H-terminated Si(100)-(2×1), one H per surface dimer atom, reaction Si-H* + Ge2H6 → Si-GeH2(GeH3)* + H2, 1.18 nm² slab cell, gas phase at 10 Pa | transition-state theory on ωB97M-V//r2SCAN+rVV10 (remark: r2SCAN+rVV10 missed its lab check on sticking probabilities; with estimated vibrations) | common logarithm of the forward reaction rate coefficient (per second, from the adsorbed state) at 250 °C: -14.1
O⁺ fragment ion production via e⁻ + TaOBr → TaBr + O⁺ + 2e⁻ in the gas phase | B2GP-PLYP-D3(BJ)//ωB97X-D3(BJ) (remark: not checked against measurements; a ground state's spin is unsure; spin-contaminated) | minimum energy thermochemically required for the reaction at 0 K: 21.83 eV
the reaction CH3CH2CH2* → CH3CH2CH* + H* on Co(0001) | RPBE//rev-vdW-DF2 | reaction barrier measured from the adsorbed reactant: 0.47 eV
polar orthorhombic (Pca21) Hf0.5Zr0.5O2 with Sr on 3.12% of the cation sites and compensating vacancies on 1.56% of the O sites, (001) film, -3% biaxial strain, Zr16Hf15SrO63 SQS cell, single domain, axis 1 = long axis, axis 3 ∥ P (fluorite reference) | r2SCAN+rVV10 (remark: functionals disagree widely) | clamped-ion contribution to the piezoelectric constant e33: 0.65 C m⁻² | internal-strain term of e33: -1.33 C m⁻²
atomic fluorine adsorbed on the GaN(10-10) surface with one NH2 on each topmost Ga atom and one H on each topmost N atom, adsorbate density 1.01 nm^-2 | r2SCAN+rVV10 (remark: not checked against measurements; at best metastable, as a reacted form is lower in r2SCAN+rVV10) | energy of adsorption, negative when adsorption is favorable: -2.47 eV | adsorption energy using one-half the total energy of free F2 as the zero: -1.61 eV
amorphous InGaZnO4 (cooled at 270 K/ps), O atom (bonded to 2 In and 1 Ga at 1.82 to 2.18 Å), defect-free, quenched sample 1 | DFT (r2SCAN) (remark: such values missed their lab check; a learned potential made the glass) | ¹⁷O quadrupole coupling constant (C_Q): 5.88 MHz | electric field gradient asymmetry parameter: 0.28
(Ga, Lu)-codoped w-AlN with Ga on 12.5% and Lu on 12.5% of cation sites, σ = 0, monodomain, single SQS configuration, Al36Ga6Lu6N48 | DFT (r2SCAN) (remark: not checked against measurements) | stiffness tensor element c11: 342 GPa | stiffness tensor element c12: 135 GPa | stiffness tensor element c13: 116 GPa | stiffness tensor element c33: 313 GPa | stiffness tensor element c44: 102 GPa
amorphous In-Ga-Zn oxide (In:Ga:Zn = 2:1:1), Ga atom (bonded to 4 O; 2.75 Å from the defect) at an O vacancy (charge +2; the missing O was bonded to 1 In and 2 Ga; nearest metals In at 2.1 Å, Ga at 2.6 Å, Ga at 2.7 Å, Zn at 3.2 Å and In at 3.3 Å) | HSE06 on r2SCAN geometries (remark: such values missed their lab check; a learned potential made the glass) | gallium-71 quadrupolar coupling C_Q: -24.7 MHz
β-Ga2O3, Fe-on-Ga substitution (Fe_{Ga}), charge +1, spin 2, on the Ga site with 6 O at a mean 2.00 Å, about C1 symmetry, nucleus: Ga with 6 O at 1.92 to 2.15 Å, 3.11 Å from the atom with the most spin | r2SCAN on HSE06 geometries (remark: the ground state is unsure) | ⁶⁹Ga quadrupole coupling constant: 11.1 MHz | net spin within the atom's Voronoi cell: 0.003 electrons
thermal ALD of RuSi on Ru/Si-terminated CsCl-type RuSi(110) from Ru(tmm)(CO)3, then SiCl4, then H2, doses: 10 Pa for 2 s then 100 Pa for 10 s then 100 Pa for 10 s, with 5 s purges, tmm: trimethylenemethane | a mean-field microkinetic model on rev-vdW-DF2 (worse than guessing on published processes) (remark: this model missed its lab check; the model has no sink for the precursor's carbon, so any that stays limits growth; some by-products' volatility is assumed; no growth of RuSi; that may be false, as this functional puts deposition too far uphill; not yet steady) | net Ru growth per cycle at 100 °C: 0.00 atoms/nm² | net Si growth per cycle at 100 °C: 0.00 atoms/nm² | net Ru growth per cycle at 200 °C: 0.00 atoms/nm² | net Si growth per cycle at 200 °C: 0.0061 atoms/nm²
the reaction Mo(H2O)(NH)* → Mo(NH)* + H2O* on Mo/N-terminated β-Mo2N(001) | r2SCAN+rVV10//rev-vdW-DF2 (remark: the same calculation in rev-vdW-DF2 missed its lab check) | reaction barrier measured from the adsorbed reactant: 0.58 eV
CO/Ru(10-15) adsorption system | rev-vdW-DF2 | change in zero-point energy upon adsorption: 0.04 eV | net QTAIM charge on the adsorbate: -0.82 e | ΔΦ upon adsorption (1 adsorbate per 1.35 nm²): 0.08 eV | highest harmonic vibrational frequency of the adsorbate: 1131 cm^-1
gas-phase dissociation As(SiMe3)Cl2 → As(SiMe3)Cl + Cl | PBE0-D3(BJ)//ωB97X-D3(BJ) (remark: not checked against measurements) | bond dissociation energy D_0: 3.25 eV
HCHO on the Si-terminated PtSi(011) surface (axes b < a < c) | detailed balance with unit sticking on r2SCAN+rVV10//rev-vdW-DF2 (remark: the same calculation in rev-vdW-DF2 missed its lab check on binding energies) | log10 of the rate constant for desorption in s⁻¹ at 200 °C: -6.7 | log10 of the rate constant for desorption in s⁻¹ at 300 °C: -2.5 | log10 of the rate constant for desorption in s⁻¹ at 400 °C: 0.4
TaCl5 on N-terminated ε-TaN(10-11) | rev-vdW-DF2 | nearest surface N distance from adsorbate Ta: 1.95 Å | shortest Ta_ads–Ta_surf distance: 3.17 Å | nearest surface Ta distance from adsorbate Cl: 2.53 Å | longest Ta-Cl bond length in the adsorbate: 2.91 Å
formation of the GeH(OH)2⁺/OH⁻ ion pair in electron collisions with free GeH(OH)3 molecules | ωB97M-V//ωB97X-D3(BJ) (remark: not checked against measurements) | minimum energy thermochemically required for the reaction at 0 K: 10.20 eV